## Sc2CoCGe in C2/m
DFT (r2SCAN) results
mass per unit volume: 5.513 g cm⁻³
mean nearest-neighbour (NN) spacing: 2.291 angstrom
lattice parameter a: 9.948 angstrom
cell length b: 3.505 angstrom
c: 9.138 angstrom
angle β between the conventional lattice vectors a and c: 118.0 degrees

## ordered MgS0.125Se0.875 in P3m1
hybrid DFT (HSE06) results
effective mass of electrons: 0.22 m0

## BaGeF in R-3m
DFT (r2SCAN) results
ΔHf: -2.37 eV/atom

## AgCo4 in I4/m
PET-OMat-S (machine-learned potential) results
lowest zone-center optical phonon frequency (negative if imaginary): 148.2 1/cm